MgSc3N [Pm-3m] / BEEF-vdW / mean density of states in a window of roughly ±0.4 eV centred on E_F 0.904 states/eV per atom
Ni2RhAl4 [I4/mmm] / PBEsol / average volume per atom 14 Å3/atom
ZrAg4 [I4/m], (110) surface, 13.9 Å film / r2SCAN / mean nearest-neighbour distance 2.890 Å / distance between the top and bottom atomic planes of the slab 13.01 Å / minimum nearest-neighbour distance 2.872 Å
Ta5VCN5 [P3m1], neutral C antisite on the N site (C_N) (site 1 of 5), 48-atom supercell, elemental reference states / OFR2 (remark: doubtful: it includes the strain energy of another functional's geometry) / formation energy 1.9 eV
Zr4NbZn5 [P4/mmm], neutral Zn vacancy defect (VZn) (site 1 of 3), 40-atom supercell, elemental reference states / PBEsol / formation energy 1.8 eV
Pb5SSe3Te [Cm] / HISS / calculated band gap 1.0 eV
Co5Pd3 [P3m1] / LDA (remark: doubtful: it includes the strain energy of another functional's geometry) / heat of formation 0.1 eV atom⁻¹
ordered Sn0.375Si0.625 [Pmm2], neutral F interstitial (F_i), in the silicon-rich limit, using a cell of 32 atoms / r2SCAN / formation energy -2.2 eV
InCdGaF6 [P312], neutral native F interstitial (F_i), 27-atom supercell, elemental reference states / PBEsol / formation energy -1.9 eV
WMoGe2Si2 [Amm2], (010) surface plane, thickness t = 6.9 Å / r²SCAN+SOC (remark: doubtful) / mean density of states in a window of roughly ±0.2 eV centred on E_F 0.613 states/eV per atom
SrTiNiAs2 [I-4m2], (100) surface plane, thickness t = 5.9 Å / HSE06 / calculated band gap 0.0 eV
Pd5CuIn4 [P4/mmm], (110) surface plane, thickness t = 6.8 Å / r2SCAN / E_vac − E_F 4.6 eV
Cd8S4SeTe3 [P1], neutral native S interstitial (S_i), 32-atom supercell / HSE06 / calculated largest energy gap near the Fermi level 1.255 eV / calculated energy gap between occupied and unoccupied states 1.255 eV
Sc2InN3 [Pmmn] / WC / calculated band gap 0.9 eV
Sc6In2N [Fm-3m], (111) surface, 15.4 Å film / r2SCAN / surface formation energy 1.3 J/m2
BaAuSn [Imm2], (100) surface plane, thickness t = 4.9 Å / PET-OMat-S (machine-learned potential) / surface formation energy 0.5 J/m2
Ba2SrCr2O8 [R3m], N on the O site (NO) (site 1 of 4), substituted fraction x = 1/16 / r2SCAN / lattice parameter a 5.678 Å / c 21.00 Å / d_avg (doped site to nearest atom) 1.605 Å / relative variation of the volume per atom 0.093 %
Ga2SiS [I-42d] / HSE06 / calculated direct band gap 2.176 eV
NiO [I4/mmm] / vdW-DF / magnetic moment per atom 0.9 Bohr magnetons per atom
ScBiTe3 [R3m], sheet, 1 layer / r2SCAN (remark: doubtful) / ionization potential (IP) 6.2 eV
Sn5CGe4 [I-4] / PET-MAD-S 1.6 (machine-learned potential) / elastic stiffness constant C44 40.10 GPa / maximum phonon frequency at Γ (simulation cell) 523.6 cm^-1 / Hill-averaged Poisson ratio 0.280 / hardness (Vickers, empirical estimate) 4.819 GPa / longitudinal wave speed c_L in a polycrystal 4.249 km s⁻¹ / polycrystalline transverse sound velocity 2.349 km s⁻¹
RbKAg2Te2 [P-3m1], Mn on the Ag site (MnAg), substituted fraction x = 1/8 / MACE-MPA-0 (machine-learned potential) / substitutional energy 0.9 eV
Ni3Cu7 [C2/m], (010) surface, 7.1 Å film / HSE06 / mean density of states in a window of roughly ±0.2 eV centred on E_F 0.274 states/eV per atom
NbVS6 [P-1] / vdW-DF2 (remark: doubtful: it includes the strain energy of another functional's geometry) / heat of formation -0.8 eV atom⁻¹